Calculations on Al8Ir2Fe in Immm with r²SCAN yield an occupation n_3d per Fe atom of 7.0, an EF-referenced center of mass of the occupied Fe 3d partial DOS of -2.22 eV, an occupation n_5d per Ir atom of 8.2, an EF-referenced center of mass of the occupied Ir 5d partial DOS of -3.83 eV, an occupation n_3p per Al atom of 2.2 and an EF-referenced center of mass of the occupied Al 3p partial DOS of -4.62 eV.